Calculations on IrZn2 in I4/mmm with r2SCAN yield a shear modulus of elasticity of 69 GPa and a Young's modulus E of 183 GPa. With r2SCAN, we obtain for Al3H3N4 in P2_1 a shear modulus of elasticity of 47 GPa and a Young's modulus E of 111 GPa. Calculations on Ca4Ni3O28P8V in P1 with r²SCAN+U yield a shear modulus of elasticity of 35 GPa and a Young's modulus E of 92 GPa. With r²SCAN+U, we obtain for CuO4Re in Fd-3m a shear modulus of elasticity of 11 GPa and a Young's modulus E of 32 GPa. With r2SCAN, we obtain for F6Li2V in C2/m a shear modulus of elasticity of 20 GPa and a Young's modulus E of 51 GPa. Calculations on As8NbPd in P-31c with r²SCAN+rVV10 yield a shear modulus of elasticity of 68 GPa and a Young's modulus E of 168 GPa. Calculations on PdY in Pnma with r2SCAN yield a shear modulus of elasticity of 27 GPa and a Young's modulus E of 75 GPa. Calculations on B3TaW2 in Cmcm with r2SCAN yield a shear modulus of elasticity of 213 GPa and a Young's modulus E of 528 GPa. Calculations on MoSi2CN3 in Pnma with r2SCAN yield a shear modulus of elasticity of 72 GPa and a Young's modulus E of 175 GPa. With r2SCAN, we obtain for Cu2FeS3 in Cc a shear modulus of elasticity of 21 GPa and a Young's modulus E of 59 GPa. With r²SCAN+rVV10, we obtain for TlGeCl3 in P212121 a shear modulus of elasticity of 5 GPa and a Young's modulus E of 14 GPa. Calculations on Fe3MnPt5 in Cm with r2SCAN yield a shear modulus of elasticity of 72 GPa and a Young's modulus E of 193 GPa. With r2SCAN, we obtain for Al7Re8Si9 in P4mm a shear modulus of elasticity of 170 GPa and a Young's modulus E of 409 GPa. Calculations on AsC3Mo2Zr2 in P6_3/mmc with PBEsol yield a shear modulus of elasticity of 152 GPa and a Young's modulus E of 377 GPa. Calculations on GaNaSe4TeZn3 in P2_12_12_1 with r²SCAN+rVV10 yield a shear modulus of elasticity of 26 GPa and a Young's modulus E of 66 GPa. With r²SCAN+U, we obtain for Ba2Sr2Ni8V7MoO32 in P1 a shear modulus of elasticity of 50 GPa and a Young's modulus E of 129 GPa. Calculations on Cd7Pt3 in Imm2 with r2SCAN yield a shear modulus of elasticity of 32 GPa and a Young's modulus E of 85 GPa. Calculations on Ge4ScTa in Amm2 with r2SCAN yield a shear modulus of elasticity of 73 GPa and a Young's modulus E of 181 GPa. With r2SCAN, we obtain for Hf4Tl2GaN2 in P-6m2 a shear modulus of elasticity of 75 GPa and a Young's modulus E of 188 GPa. Calculations on BeZrTa2N4 in P2/m with r2SCAN yield a shear modulus of elasticity of 146 GPa and a Young's modulus E of 368 GPa. With r²SCAN+rVV10, we obtain for F4Rb2Sr in Pbam a shear modulus of elasticity of 14 GPa and a Young's modulus E of 36 GPa. With r2SCAN, we obtain for V3Ni4 in I4/mmm a shear modulus of elasticity of 90 GPa and a Young's modulus E of 238 GPa. With r²SCAN+U+rVV10, we obtain for CuNiO10Se3Te in P1 a shear modulus of elasticity of 20 GPa and a Young's modulus E of 51 GPa. Calculations on KAu5 in P6/mmm with r2SCAN yield a shear modulus of elasticity of 31 GPa and a Young's modulus E of 83 GPa. With r2SCAN, we obtain for InLuO6Sr3 in R-3c a shear modulus of elasticity of 55 GPa and a Young's modulus E of 140 GPa. Calculations on CrLi2O4 in R-3 with r²SCAN+U yield a shear modulus of elasticity of 18 GPa and a Young's modulus E of 47 GPa. With r2SCAN, we obtain for Hf2SbN2 in Fddd a shear modulus of elasticity of 51 GPa and a Young's modulus E of 133 GPa. With r²SCAN+rVV10, we obtain for LiMgSb in P42/mmc a shear modulus of elasticity of 29 GPa and a Young's modulus E of 71 GPa. With r2SCAN, we obtain for Hf2N in I4_1/amd a shear modulus of elasticity of 98 GPa and a Young's modulus E of 251 GPa. With r2SCAN, we obtain for CdNa2O2 in C2/c a shear modulus of elasticity of 29 GPa and a Young's modulus E of 75 GPa. With LDA, we obtain for Ru3Ga in C2/m a shear modulus of elasticity of 139 GPa and a Young's modulus E of 361 GPa. Calculations on AlCr3O6 in R3 with r2SCAN yield a shear modulus of elasticity of 131 GPa and a Young's modulus E of 332 GPa.